When Dy2NaRbO4 in R-3m is calculated with r2SCAN meta-GGA, the hydrogenic donor ionization energy ED is 99.25 meV, the effective Bohr radius of a hydrogenic donor is 5.4 Å and the effective static dielectric constant seen by a point charge is 14.0. When NaInSe2 in R-3m is calculated with r2SCAN+rVV10, the hydrogenic donor ionization energy ED is 28.2 meV, the effective Bohr radius of a hydrogenic donor is 17.1 Å and the effective static dielectric constant seen by a point charge is 14.9. When Al2HgSiAs4 in I-42m is calculated with r2SCAN+rVV10, the hydrogenic donor ionization energy ED is 10.9 meV, the effective Bohr radius of a hydrogenic donor is 48.2 Å and the effective static dielectric constant seen by a point charge is 13.4. We ran r2SCAN meta-GGA on C3S in R3m and found that its hydrogenic donor ionization energy ED is 68.08 meV, its effective Bohr radius of a hydrogenic donor is 8.3 Å and its effective static dielectric constant seen by a point charge is 12.9.